## HfGeZrTiO₈ [I4̄], ε_biax = +2.4% in the (001) plane, all other strains zero
PET-MAD-S 1.6+D3(BJ) (machine-learned potential) results
energy relative to the unstrained cell: 21.31 meV/atom
mean in-plane stress, positive in tension: 12.96 GPa

## ZrGeO₄ [I4̄m2], +3% biaxial strain parallel to (110)
SevenNet-0 (machine-learned potential) results
energy relative to the unstrained cell: 14.37 meV/atom
mean in-plane stress, positive in tension: 5.855 GPa

## Ti2HfO5 [Cm], +2.4% biaxial strain in the (001) plane, other dimensions held
DFT-PBE results
remark: doubtful: it includes the strain energy of another functional's geometry
energy relative to the unstrained cell: -4.572 meV/atom

## ordered Zr₀.₅Ti₀.₅O₂ [Pmn2₁], +2.25% [100]/[010] shear strain
PET-OMat-S (machine-learned potential) results
energy relative to the unstrained cell: 0.537 meV/atom
shear stress: 0.397 GPa